amorphous SiO2 with 4.1 OH per nm², dicarbonyl(cyclopentadienyl)cobalt adsorbed on a full inhibitor layer of (dimethylamino)trimethylsilane (bound by SiMe3(NMe2) + H* → SiC3H9* + C2H7N; 2.8 per nm²), less one molecule per cell,, 1.45 nm² cell | r2SCAN+rVV10 (remark: one patch of a glass that a learned potential made; the slab has a lower form) | shortest distance from the molecule's Co to an inhibitor's H: 2.93 Å | height of the precursor's Co above the undisturbed layer's top heavy atom: 1.0 Å | net Bader charge of the adsorbed molecule: 0.01 e